DFT results

compound; space group; case; functional; remark; result; measured
Fe; Fm-3m; -; PBEsol; -; "N(E) within ~0.4 eV of E_F 1.648 states/eV per atom; modulus of rigidity (Hill average) 190.6 GPa; E_VRH 477.3 GPa; elastic constant C11 476.1 GPa; elastic constant C12 242.7 GPa; elastic constant C44 264.9 GPa"; Fe (Im-3m): shear modulus 82 GPa (polycrystal, electrolytic), Young's modulus 210 GPa (welded)
Sn3Ge3Cl16; P1, #1; -; r2SCAN; doubtful: it includes the strain energy of another functional's geometry; energy relative to the composition-weighted average of Sn3Cl8 and Ge3Cl8 in their P21/c forms 11.49 meV per atom; -
Zn2HgCdSe4; Cm, #8; -; Stillinger-Weber (force field); -; average volume per atom 25.2 Å3/atom; -
Mg2HgTeSSe; Pm, #6; -; AM05; doubtful: it includes the strain energy of another functional's geometry; energy relative to the composition-weighted average of HgMg2S2Se and HgMg2Te2Se in their P3m1 forms 13.77 meV per atom; -
Bi7La3; Cmmm, #65; (010) surface plane, d_slab = 13.1 Å; HSE06; doubtful: it includes the strain energy of another functional's geometry; surface formation energy 0.51 J/m²; -
AlAsO4; Cmmm, #65; -; r2SCAN; -; "a-axis length 5.993 Å; lattice parameter b 6.338 Å; unit cell dimension c 2.827 Å; ρ_calc 5.130 g cm⁻³; mean distance to the closest neighbouring atom 1.826 Å; shortest nearest-neighbor distance 1.796 Å"; AlAsO4 (trigonal, P3121): density 3.25 g/cm³ (298 K)
CdY2Se4; I41/amd, #141; Sb_Se, 1 out of 16; PBE0; doubtful; "calculated maximum bandgap in the neighbourhood of the Fermi energy 0.921 eV; calculated energy of the lowest unoccupied state relative to the highest occupied state 0.921 eV; cell spin magnetic moment 1.001 μB"; -
Ga2AuPd5Sr2; P4mm, #99; -; PBEsol; -; formation energy from the elements -0.59 eV per atom; -
BiSnIn2Au2; R3m, #160; -; r²SCAN+SOC; -; N(E) within ~0.2 eV of E_F 0.334 states/eV per atom; -
Po; Pm-3m, #221; (111) surface plane, d_slab = 11.4 Å; HSE06; doubtful; N(E) within ~0.2 eV of E_F 0.661 states/eV per atom; -
MoV; Pm-3m, #221; (110) surface plane, d_slab = 12.9 Å; r2SCAN; -; N(E) within ~0.2 eV of E_F 0.850 states/eV per atom; -
CuIrS2; P21/m; -; r2SCAN; -; Ir–neighbour distance averaged over the 6 closest atoms 2.379 Å; -
CuPd2Mg; C2/m, #12; Li_Cu, 1 out of 8; r2SCAN; -; energy of substitution -0.47 eV; -
Co2CaSiP; I4mm, #107; -; SCAN; -; N(E) within ~0.4 eV of E_F 0.539 states/eV per atom; -
Rh2YB2C; I4/mmm, #139; -; LDA; -; N(E) within ~0.2 eV of E_F 0.347 states/eV per atom; -
La3YSb4; Cmmm; neutral Y vacancy, 32-atom cell; WC; -; N(E) within ~0.4 eV of E_F 0.459 states/eV per atom; -